Relaxed structures from a DFT study of As on In's site at the In core of the 90° Shockley partial in InP (F-43m)

They can include metastable forms and reference structures, such as a clean host or a free molecule. Learned potentials proposed many of the starting structures, and made any amorphous part.

The defect in the dipole's cell (AsIn287P288, charge +2), relaxed in r2SCAN:
576
Lattice="20.4103 -20.5032 0.021 22.9027 20.5032 -0.0398 0 0 16.707" pbc="T T T"
P 11.414 -10.667 0.027
P 18.672 -10.678 0.008
P 21.137 -7.265 0.001
In 16.326 -6.407 0.001
In 30.705 -6.432 0.016
In 8.97 -6.336 0.022
P 30.786 -3.867 0.003
P 37.697 -3.937 -0.004
P 8.895 -3.768 0.021
In 3.979 -2.984 0.012
In 11.283 -2.761 0.046
P 3.589 -0.44 0.025
In 8.411 0.397 0.048
In 14.909 0.643 0.016
P 36.88 2.933 -0.008
P 17.394 6.418 -0.008
P 24.591 6.422 -0.012
P 31.88 6.36 0.038
In 34.304 7.249 -0.005
In 19.803 7.265 -0.015
In 27.016 7.271 -0.003
P 12.643 9.757 -0.021
P 19.825 9.816 -0.003
P 27.056 9.834 -0.007
In 15.034 10.612 0.024
In 22.226 10.686 -0.014
In 29.477 10.696 0.009
P 22.184 13.244 -0.018
P 29.46 13.265 -0.009
In 17.391 14.018 -0.009
In 24.59 14.102 -0.021
In 19.643 17.488 -0.033
P 10.947 -0.22 0.125
In 31.866 3.78 0.11
P 15.005 13.159 0.081
In 33.19 -3.089 0.284
P 33.939 -0.617 0.898
P 36.012 -0.633 1.74
P 12.729 -3.751 1.998
P 30.05 -0.499 1.999
P 22.933 -0.431 2.041
In 25.381 0.446 1.98
In 40.87 0.447 2.03
In 6.753 3.894 2.044
In 9.067 7.251 1.988
In 23.234 17.511 2.047
P 22.874 20.06 2.028
P 17.629 -17.509 2.087
In 20.038 -16.65 2.09
P 19.911 -14.096 2.093
P 27.081 -14.067 2.061
In 15.026 -13.268 2.1
In 22.315 -13.241 2.088
P 15.03 -10.685 2.096
P 22.283 -10.684 2.087
P 29.453 -10.706 2.053
In 31.856 -9.906 2.075
In 10.208 -9.775 2.12
In 17.459 -9.831 2.097
In 24.68 -9.818 2.083
P 31.847 -7.369 2.083
P 17.513 -7.26 2.101
P 24.72 -7.264 2.081
P 10.223 -7.185 2.11
In 19.942 -6.413 2.089
In 27.12 -6.42 2.076
In 12.662 -6.333 2.062
P 27.228 -3.863 2.068
P 5.238 -3.815 2.113
P 20.094 -3.848 2.087
In 36.519 -3.146 2.098
In 15.228 -3.006 2.068
In 22.523 -2.974 2.072
In 29.625 -3.04 2.086
In 7.656 -2.909 2.135
P 15.745 -0.462 2.094
In 4.795 0.435 2.106
In 18.204 0.429 2.076
P 4.394 2.976 2.069
P 18.453 2.978 2.063
P 25.698 2.992 2.052
P 11.356 3.057 2.118
In 35.545 3.717 2.078
In 28.157 3.824 2.066
In 13.731 3.899 2.132
In 20.872 3.852 2.064
P 35.505 6.315 2.07
P 13.817 6.432 2.08
P 20.983 6.405 2.074
P 28.236 6.391 2.078
In 16.222 7.25 2.093
In 30.671 7.235 2.131
In 23.392 7.278 2.076
P 16.236 9.793 2.109
P 23.43 9.837 2.077
P 30.699 9.818 2.097
In 18.629 10.656 2.087
In 25.843 10.697 2.078
P 18.586 13.208 2.089
P 25.816 13.259 2.071
In 20.973 14.084 2.072
In 28.232 14.126 2.079
P 20.847 16.64 2.055
In 34.227 -6.544 2.215
P 7.251 -0.369 2.19
P 33.032 2.883 2.247
P 34.17 -4.006 2.404
In 11.162 0.53 2.474
In 32.354 0.414 2.644
In 28.826 0.427 4.031
In 37.1 0.427 3.988
In 28.251 -9.876 4.144
P 26.437 -0.439 4.119
P 39.586 -0.435 4.052
In 1.15 0.434 4.145
In 21.764 0.438 4.144
P 22.064 2.987 4.144
P 36.853 2.969 4.147
In 39.292 3.839 4.129
In 24.491 3.857 4.141
P 10.237 6.566 4.133
P 24.448 16.651 4.141
In 19.648 17.528 4.131
P 21.228 -17.52 4.178
In 23.621 -16.655 4.176
P 16.273 -14.103 4.183
P 23.505 -14.104 4.175
In 18.694 -13.249 4.18
In 25.895 -13.242 4.164
P 11.417 -10.687 4.199
P 18.674 -10.688 4.18
P 25.853 -10.694 4.167
In 13.833 -9.787 4.185
In 21.088 -9.833 4.175
P 21.138 -7.273 4.173
P 28.252 -7.334 4.16
P 13.861 -7.202 4.178
In 30.663 -6.593 4.176
In 16.307 -6.381 4.186
In 23.544 -6.404 4.167
In 9.024 -6.263 4.204
P 30.644 -4.07 4.158
P 37.712 -3.901 4.2
P 16.429 -3.806 4.188
P 23.684 -3.847 4.16
P 9.057 -3.65 4.207
In 3.947 -2.989 4.185
In 11.628 -3.003 4.185
In 18.9 -2.982 4.171
In 26.092 -2.987 4.153
P 3.56 -0.445 4.155
P 19.313 -0.438 4.188
P 29.35 2.946 4.177
P 14.941 3.003 4.164
P 7.866 3.108 4.161
In 17.338 3.859 4.175
In 10.201 4.059 4.153
P 31.874 6.348 4.242
P 17.406 6.404 4.177
P 24.604 6.418 4.155
In 34.306 7.228 4.165
In 12.652 7.308 4.163
In 19.807 7.262 4.168
In 27.027 7.278 4.161
P 12.645 9.839 4.165
P 19.828 9.812 4.171
P 27.073 9.847 4.162
In 15.054 10.624 4.205
In 22.225 10.682 4.166
In 29.496 10.724 4.178
P 22.179 13.238 4.161
P 29.505 13.307 4.164
In 17.401 14.048 4.183
In 24.582 14.096 4.156
P 12.48 -0.563 4.288
In 14.787 0.47 4.261
In 8.45 0.601 4.27
In 31.848 3.768 4.33
P 15.032 13.158 4.258
In 32.93 -3.125 4.483
P 32.255 -0.636 5.122
P 30.174 -0.632 5.941
In 10.917 0.613 5.856
P 36.136 -0.499 6.135
In 40.835 0.435 6.148
In 29.587 -3.127 6.232
In 22.529 -2.975 6.249
P 7.077 -0.402 6.228
P 22.921 -0.432 6.239
In 25.341 0.46 6.231
P 25.675 3.003 6.242
P 11.402 3.094 6.174
In 20.906 3.852 6.243
In 28.12 3.852 6.237
P 13.829 6.436 6.235
In 9.033 7.337 6.23
In 23.408 7.275 6.246
P 25.809 13.249 6.243
In 20.979 14.099 6.246
In 28.222 14.109 6.245
P 20.843 16.657 6.224
In 23.231 17.525 6.226
P 22.872 20.076 6.192
P 17.602 -17.516 6.262
In 20.018 -16.661 6.265
P 19.901 -14.104 6.271
P 27.071 -14.05 6.272
In 15.071 -13.227 6.277
In 22.307 -13.249 6.266
P 15.05 -10.658 6.274
P 22.277 -10.691 6.266
P 29.441 -10.636 6.258
In 31.854 -9.862 6.278
In 10.211 -9.786 6.287
In 17.477 -9.82 6.268
In 24.675 -9.827 6.255
P 17.528 -7.256 6.261
P 24.708 -7.274 6.257
P 31.849 -7.326 6.291
P 10.228 -7.198 6.289
In 27.112 -6.452 6.253
In 12.675 -6.358 6.306
In 19.953 -6.409 6.26
P 27.192 -3.898 6.252
P 5.214 -3.835 6.266
P 12.763 -3.779 6.344
P 20.103 -3.849 6.25
In 36.516 -3.046 6.272
In 7.623 -2.919 6.267
In 15.256 -2.937 6.308
In 4.677 0.435 6.255
In 18.179 0.434 6.315
P 4.368 2.985 6.254
P 18.502 2.979 6.252
In 35.64 3.84 6.279
In 6.723 3.908 6.256
In 13.805 3.893 6.254
P 21.002 6.408 6.251
P 28.223 6.412 6.258
P 35.555 6.401 6.256
In 16.23 7.262 6.269
In 30.657 7.258 6.306
P 16.243 9.805 6.291
P 23.436 9.833 6.252
P 30.694 9.832 6.273
In 18.639 10.656 6.261
In 25.848 10.688 6.251
P 18.599 13.205 6.262
In 34.242 -6.521 6.361
P 15.743 -0.404 6.421
P 33.218 2.938 6.429
P 34.197 -3.98 6.48
In 33.852 0.462 6.816
P 10.463 -0.488 8.091
P 26.633 -0.432 8.244
In 29.126 0.435 8.183
In 37.374 0.404 8.171
In 25.881 -13.191 8.347
P 25.87 -10.644 8.349
In 28.267 -9.796 8.349
In 23.549 -6.399 8.348
P 23.694 -3.836 8.34
In 26.104 -2.962 8.335
In 11.271 -2.944 8.295
P 39.766 -0.449 8.284
In 1.149 0.428 8.346
In 21.776 0.444 8.332
P 36.881 2.935 8.348
P 7.916 3.01 8.317
P 22.074 2.991 8.337
P 29.384 2.977 8.306
P 15.02 3.11 8.323
In 17.393 3.919 8.335
In 24.492 3.87 8.335
In 39.296 3.852 8.329
In 10.257 3.961 8.262
P 24.596 6.423 8.343
P 10.24 6.491 8.293
P 17.448 6.455 8.347
In 34.304 7.243 8.35
In 12.647 7.283 8.317
In 19.841 7.295 8.341
P 12.649 9.815 8.332
P 27.051 9.828 8.347
In 22.243 10.702 8.34
P 29.438 13.244 8.342
P 22.191 13.258 8.336
In 17.4 14.034 8.346
In 24.595 14.11 8.332
P 24.466 16.668 8.315
In 19.65 17.498 8.322
P 21.215 -17.525 8.357
In 23.602 -16.654 8.359
P 16.279 -14.092 8.37
P 23.505 -14.096 8.357
In 18.7 -13.241 8.364
P 11.415 -10.675 8.382
P 18.675 -10.679 8.361
In 13.841 -9.811 8.377
In 21.09 -9.826 8.355
P 21.139 -7.264 8.353
P 13.895 -7.237 8.379
P 28.303 -7.248 8.353
In 8.946 -6.383 8.375
In 16.336 -6.411 8.36
In 30.706 -6.425 8.371
P 16.49 -3.853 8.353
P 30.787 -3.86 8.358
P 37.703 -3.923 8.35
P 8.85 -3.823 8.371
In 3.972 -2.976 8.361
In 18.936 -2.996 8.351
P 19.375 -0.461 8.36
P 3.596 -0.43 8.395
In 8.111 0.445 8.38
P 31.878 6.357 8.392
In 27.018 7.267 8.351
P 19.846 9.842 8.351
In 15.046 10.643 8.378
In 29.47 10.679 8.363
P 15.012 13.187 8.436
In 14.558 0.598 8.483
In 31.864 3.777 8.463
In 33.191 -3.084 8.638
P 33.941 -0.614 9.252
In 12.04 0.665 9.665
P 36.014 -0.629 10.094
P 12.742 -3.672 10.344
In 25.399 0.448 10.337
P 11.429 3.079 10.307
P 17.631 -17.509 10.446
P 27.073 -14.051 10.422
In 22.315 -13.24 10.447
P 22.285 -10.683 10.443
P 29.444 -10.665 10.429
In 31.856 -9.889 10.437
In 24.681 -9.816 10.442
P 31.847 -7.355 10.442
P 24.72 -7.262 10.437
In 19.948 -6.415 10.446
In 27.12 -6.417 10.44
In 12.666 -6.277 10.424
P 20.103 -3.853 10.448
P 27.227 -3.859 10.426
In 22.529 -2.973 10.429
In 29.626 -3.038 10.443
In 15.281 -2.941 10.41
P 30.047 -0.496 10.354
P 15.854 -0.441 10.446
P 22.96 -0.432 10.403
In 18.243 0.428 10.447
In 40.881 0.448 10.394
P 4.378 2.975 10.424
P 18.504 2.979 10.422
P 25.704 2.996 10.413
In 35.545 3.717 10.434
In 28.162 3.827 10.423
In 6.722 3.912 10.368
In 20.901 3.858 10.427
In 13.786 3.981 10.354
P 35.505 6.316 10.427
P 21.001 6.413 10.433
P 28.239 6.394 10.434
P 13.843 6.502 10.416
In 9.047 7.304 10.382
In 16.251 7.283 10.429
In 23.404 7.285 10.433
P 23.436 9.843 10.433
In 18.643 10.674 10.44
In 25.848 10.7 10.434
P 18.594 13.223 10.444
P 25.815 13.263 10.426
In 20.981 14.094 10.428
In 28.23 14.126 10.433
P 20.852 16.649 10.411
In 23.24 17.517 10.406
P 22.891 20.067 10.402
In 20.04 -16.65 10.453
P 19.913 -14.096 10.45
In 15.027 -13.27 10.462
P 15.034 -10.688 10.469
In 10.215 -9.768 10.473
In 17.463 -9.835 10.453
P 17.522 -7.267 10.458
P 10.235 -7.176 10.46
P 5.23 -3.814 10.462
In 36.521 -3.141 10.454
In 7.649 -2.925 10.493
In 4.787 0.435 10.497
In 30.675 7.239 10.486
P 16.25 9.822 10.46
P 30.705 9.822 10.452
In 34.229 -6.536 10.572
P 7.258 -0.376 10.611
P 33.031 2.884 10.602
P 34.171 -3.999 10.76
In 32.353 0.415 10.998
P 12.161 -0.264 12.1
In 37.098 0.426 12.343
P 39.583 -0.437 12.405
In 28.831 0.43 12.39
P 14.921 2.991 12.422
In 10.244 3.966 12.379
P 21.237 -17.522 12.54
In 23.63 -16.657 12.545
P 16.275 -14.107 12.541
P 23.505 -14.106 12.537
In 18.695 -13.25 12.536
In 25.893 -13.242 12.529
P 18.676 -10.69 12.537
P 25.853 -10.694 12.528
In 28.251 -9.874 12.53
In 13.826 -9.757 12.542
In 21.089 -9.834 12.532
P 21.141 -7.275 12.53
P 28.251 -7.333 12.528
P 13.851 -7.161 12.54
In 30.662 -6.593 12.539
In 16.311 -6.382 12.536
In 23.545 -6.403 12.524
In 9.032 -6.252 12.549
P 30.644 -4.071 12.516
P 16.43 -3.815 12.538
P 23.687 -3.847 12.518
P 9.065 -3.639 12.546
In 3.955 -2.989 12.545
In 18.901 -2.988 12.528
In 26.093 -2.982 12.512
In 11.599 -2.815 12.486
P 19.371 -0.453 12.543
P 26.443 -0.436 12.482
In 1.175 0.434 12.524
In 21.804 0.44 12.511
In 14.618 0.452 12.465
P 29.354 2.95 12.535
P 22.071 2.991 12.516
P 36.853 2.969 12.503
P 7.867 3.145 12.487
In 17.318 3.849 12.489
In 39.292 3.836 12.487
In 24.497 3.861 12.504
P 17.401 6.396 12.518
P 24.608 6.422 12.515
P 10.255 6.491 12.464
In 34.308 7.236 12.521
In 12.649 7.3 12.503
In 19.801 7.259 12.516
In 27.031 7.283 12.518
P 12.641 9.831 12.522
P 19.827 9.81 12.525
P 27.078 9.852 12.518
In 22.225 10.682 12.521
In 29.5 10.731 12.53
P 22.181 13.239 12.516
P 29.511 13.316 12.515
In 17.399 14.045 12.539
In 24.584 14.097 12.513
P 24.455 16.653 12.498
In 19.647 17.526 12.487
P 11.418 -10.676 12.556
P 37.712 -3.904 12.556
P 3.598 -0.44 12.565
P 31.877 6.354 12.598
In 15.051 10.618 12.557
P 15.03 13.154 12.614
In 8.412 0.679 12.679
In 31.85 3.773 12.685
In 32.93 -3.126 12.84
P 32.255 -0.636 13.477
As 10.888 0.551 13.865
P 30.176 -0.633 14.299
P 11.341 2.852 14.382
P 36.131 -0.505 14.486
In 40.829 0.432 14.5
In 13.728 3.801 14.478
P 22.863 20.067 14.545
P 17.606 -17.52 14.618
In 20.023 -16.662 14.623
P 19.901 -14.105 14.627
P 27.085 -14.058 14.629
In 15.068 -13.221 14.627
In 22.306 -13.25 14.624
P 15.048 -10.65 14.619
P 22.275 -10.692 14.622
P 29.455 -10.701 14.617
In 31.853 -9.883 14.64
In 10.216 -9.765 14.642
In 17.476 -9.818 14.622
In 24.672 -9.828 14.613
P 17.526 -7.255 14.615
P 24.707 -7.275 14.614
P 31.847 -7.345 14.649
P 10.23 -7.171 14.64
In 19.952 -6.412 14.616
In 27.109 -6.449 14.615
In 12.647 -6.248 14.639
P 20.102 -3.853 14.609
P 27.192 -3.896 14.61
P 5.23 -3.831 14.623
In 29.586 -3.127 14.588
In 36.512 -3.052 14.627
In 15.21 -2.986 14.643
In 22.529 -2.978 14.606
In 7.646 -2.934 14.615
P 15.677 -0.438 14.606
P 22.934 -0.436 14.612
In 18.166 0.43 14.595
In 25.349 0.462 14.597
P 4.403 2.977 14.611
P 18.446 2.977 14.599
P 25.679 3.006 14.603
In 20.872 3.846 14.598
In 35.639 3.843 14.632
In 6.757 3.906 14.629
In 28.124 3.858 14.595
P 13.788 6.356 14.574
P 20.985 6.401 14.605
P 28.228 6.417 14.614
P 35.555 6.404 14.61
In 16.192 7.216 14.602
In 9.074 7.256 14.585
In 23.396 7.271 14.601
P 16.224 9.765 14.642
P 23.432 9.83 14.606
P 30.7 9.844 14.627
In 18.62 10.633 14.612
In 25.846 10.688 14.606
P 18.59 13.186 14.616
P 25.815 13.25 14.598
In 20.97 14.087 14.601
In 28.231 14.112 14.601
P 20.841 16.647 14.579
In 23.23 17.517 14.583
In 34.238 -6.533 14.717
P 12.684 -3.637 14.681
P 7.202 -0.406 14.663
In 4.768 0.43 14.656
In 30.661 7.268 14.661
P 34.194 -3.99 14.835
P 33.219 2.939 14.783
In 33.85 0.463 15.171
In 29.128 0.437 16.539
In 37.367 0.401 16.521
P 39.755 -0.458 16.632
P 26.636 -0.432 16.607
In 10.281 3.745 16.61
P 10.271 6.322 16.631
P 21.23 -17.524 16.708
In 23.623 -16.658 16.713
P 16.277 -14.092 16.718
P 23.51 -14.1 16.708
In 18.697 -13.24 16.716
In 25.887 -13.198 16.701
P 25.872 -10.652 16.701
In 13.835 -9.792 16.71
In 21.086 -9.826 16.71
In 28.275 -9.819 16.691
P 28.305 -7.267 16.701
P 13.878 -7.211 16.69
In 23.546 -6.4 16.703
P 16.466 -3.842 16.701
P 23.694 -3.839 16.696
In 18.92 -2.999 16.698
In 26.103 -2.96 16.69
P 19.315 -0.455 16.684
In 1.147 0.428 16.687
In 21.742 0.44 16.677
P 7.908 2.943 16.685
P 22.05 2.987 16.686
P 29.387 2.977 16.66
P 14.849 3.125 16.675
In 17.314 3.882 16.686
In 24.478 3.868 16.687
In 39.293 3.851 16.679
In 12.638 7.217 16.673
P 24.469 16.66 16.669
